First-principles data

| crystal | symmetry | theory | remark | result |
|---|---|---|---|---|
| CeZnGa | P63/mmc | r²SCAN | metallic, and in good metals electrons carry most of the heat | bulk over shear modulus 1.24; longitudinal sound speed 4.34 km/s; transverse sound speed 2.70 km/s; mean sound speed 2.98 km/s; Debye temperature 316 K; minimum lattice thermal conductivity 0.69 W/(m K) |
| Hf4Pd3Pt | #6 | r²SCAN | - | formation energy -0.81 eV per atom |